Computed values

- wurtzite ZnO, uniaxial [0001] strain of -1%: PBEsol+D3 theoretical VBM–CBM gap 1.0 eV; vs lab value: unstrained ZnO (wurtzite, P63mc): band gap 3.37 eV
- zinc-blende InP (space group F-43m), +3% uniaxial strain along [001], other dimensions held: HSE theoretical VBM–CBM gap 1.3 eV; vs lab value: unstrained InP (zinc blende, F-43m): band gap 1.34 eV (300 K)